Computed values

Compound & Symmetry & System & Functional & Remark & Result \\
\hline
Sr3ZnPdO6 & R-3c & Pd vacancy & r2SCAN with HSE06 band edges & further charges may be stable & E(+1/0) - E_VBM 1.13 eV; E_CBM - E(+1/0) 2.70 eV; E(0/-2) - E_VBM 1.42 eV; E_CBM - E(0/-2) 2.40 eV; E(-2/-4) - E_VBM 1.73 eV; E_CBM - E(-2/-4) 2.10 eV \\
CaC2 & I4/mmm & N on C's site & r2SCAN with HSE06 band edges & - & E(+1/0) - E_VBM 2.54 eV; E_CBM - E(+1/0) 0.07 eV \\
quartz (silica) & P3221 & C substituting for Si (C_Si) & PBE0 & - & E(+1/0) - E_VBM 1.20 eV \\
ordered Cd0.2Zn0.8Se & R3m & In substituting for Cd (In_Cd) & HSE06 hybrid DFT & - & E(+1/0) - E_VBM 1.89 eV; E_CBM - E(+1/0) 0.02 eV \\
wurtzite AlN & P63mc & Zn on Al's site next to Zr on Al's site & r2SCAN meta-GGA & - & E(+1/0) - E_VBM 0.08 eV; E(0/-1) - E_VBM 4.51 eV \\
stannite-type CuZn2InS4 & - & Li substituting for Zn (Li_Zn) & r2SCAN with HSE06 band edges & further charges may be stable & E(0/-1) - E_VBM 0.40 eV; E_CBM - E(0/-1) 1.65 eV \\
KTbS2 & R-3m & Mg substituting for Tb (Mg_Tb) & HSE06 hybrid DFT & 4f levels left out & E(+1/-1) - E_VBM 0.68 eV; E_CBM - E(+1/-1) 2.52 eV \\
Sr7GeN6 & Pbcn & N vacancy (V_N), site 8d at 0.04 0.4 0.36 & r2SCAN with HSE06 band edges & further charges may be stable & E(+3/+2) - E_VBM 0.53 eV; E_CBM - E(+3/+2) 1.63 eV; E(+2/+1) - E_VBM 0.89 eV; E_CBM - E(+2/+1) 1.26 eV; E(+1/0) - E_VBM 2.14 eV; E_CBM - E(+1/0) 0.01 eV \\